First-principles data

Formula; Symmetry; Case; Method; Remark; ΔE_f relative to the most stable H site (Ti-rich limit set by E_f = 0 for a native defect) [eV]; ΔE_f relative to the most stable H site (Si-rich limit set by E_f = 0 for a native defect) [eV]; Formation energy above that of the most favorable H site, for chemical potentials at the middle of their allowed range [eV]
titanium disilicide (TiSi₂); Cmcm; hydrogen in an interstitial position adjacent to a vacancy on the titanium sublattice (Hᵢ–V(Ti)); PBEsol; not checked against measurements; 2.94; 0.00; 1.05